Simulation summary

tetragonal Cu₂CdCl₄ (#111)
functional: DFT-r2SCAN
enthalpy of formation: -0.87 eV atom⁻¹

tetragonal LaCoAs (#109), keeping the LaRhAs lattice
functional: DFT-HSE06
largest on-site spin moment: 1.726 Bohr magnetons

monoclinic ordered Sr₂Se₀.₅S₂.₅ (#8)
functional: DFT-r2SCAN
remark: without LO-TO splitting
highest Γ-point phonon frequency: 415 1/cm

monoclinic CsNaH₄N₂ (#6)
functional: rMS-RPBEl
calculated bandgap: 2.27 eV